Calculated properties

Q: What does SG4 give for a (10$\bar{1}$0)-oriented surface of Hf$_3$IrAu$_2$Al$_3$ (P$\bar{6}$2m, No. 189) (11.6-Å-thick slab)?
A: The near-Fermi-level density of states (DOS, window half-width ≈ 0.2 eV) is 0.514 states/eV per atom.

Q: What does r2SCAN+D3(BJ)-ATM give for the (110) surface of Y3Cu2Al (P4/mmm) (9.7 Å film)?
A: The near-Fermi-level density of states (DOS, window half-width ≈ 0.2 eV) is 0.776 states/eV per atom.

Q: What does HSE give for TaAlB (Cmcm, No. 63)?
A: The near-Fermi-level density of states (DOS, window half-width ≈ 0.2 eV) is 0.257 states/eV per atom.

Q: What does r²SCAN give for a (110)-oriented surface of Zr$_5$Zn (P4/mmm, No. 123) (6.7-Å-thick slab)?
A: The near-Fermi-level density of states (DOS, window half-width ≈ 0.2 eV) is 1.359 states/eV per atom.

Task: estimate the MS0 result for a (100)-oriented surface of CaRh$_2$GeP (I4mm, No. 107) (6.0-Å-thick slab) (remark: doubtful).
Answer: near-Fermi-level density of states (DOS, window half-width ≈ 0.2 eV) 0.454 states/eV per atom

Task: estimate the MS1 result for a (110)-oriented surface of Ti$_2$ZnAl (P4/mmm, No. 123) (3.9-Å-thick slab).
Answer: near-Fermi-level density of states (DOS, window half-width ≈ 0.2 eV) 1.553 states/eV per atom

Task: estimate the r2SCAN+D3(BJ) result for the (110) surface of Ti4AgAl5 (P4/mmm) (6.0 Å film).
Answer: near-Fermi-level density of states (DOS, window half-width ≈ 0.2 eV) 0.996 states/eV per atom

Q: What does HISS give for a (110)-oriented surface of Mo$_2$RhNi (Pmmm, No. 47) (11.0-Å-thick slab)?
A: The near-Fermi-level density of states (DOS, window half-width ≈ 0.2 eV) is 0.637 states/eV per atom.

Task: estimate the r²SCAN result for the (110) surface of Hf3SiN (Cmcm) (12.9 Å film).
Answer: near-Fermi-level density of states (DOS, window half-width ≈ 0.2 eV) 0.564 states/eV per atom

Q: What does r2SCAN+SOC give for a (001)-oriented surface of TaVSi (Pnma, No. 62) (11.8-Å-thick slab)?
A: The near-Fermi-level density of states (DOS, window half-width ≈ 0.2 eV) is 0.573 states/eV per atom.

Q: What does rev-vdW-DF2 give for the (101) surface of Rh3Si (I4/mcm) (8.6 Å film)?
A: The near-Fermi-level density of states (DOS, window half-width ≈ 0.2 eV) is 0.956 states/eV per atom.

Task: estimate the GGA-PBEsol result for the (110) surface of Pt4NiAu (P4/mmm) (7.8 Å film).
Answer: near-Fermi-level density of states (DOS, window half-width ≈ 0.2 eV) 1.472 states/eV per atom, spin polarisation near the Fermi level -21.85 % and largest atomic spin magnetic moment 0.750 μB

Task: estimate the HSE result for the (101) surface of CaY4Pt5 (P4/mmm) (13.5 Å film).
Answer: near-Fermi-level density of states (DOS, window half-width ≈ 0.2 eV) 0.482 states/eV per atom

Task: estimate the r²SCAN result for a (10$\bar{1}$0)-oriented surface of kotulskite (palladium monotelluride) (10.8-Å-thick slab).
Answer: near-Fermi-level density of states (DOS, window half-width ≈ 0.2 eV) 0.456 states/eV per atom

Q: What does r²SCAN give for a (001)-oriented surface of RhPt$_3$In (Cmcm, No. 63) (7.9-Å-thick slab)?
A: The near-Fermi-level density of states (DOS, window half-width ≈ 0.2 eV) is 1.034 states/eV per atom.

Task: estimate the HSE06+D3(BJ) result for a sheet of NiV2Se6 (C2/m) (2 layers).
Answer: near-Fermi-level density of states (DOS, window half-width ≈ 0.2 eV) 0.172 states/eV per atom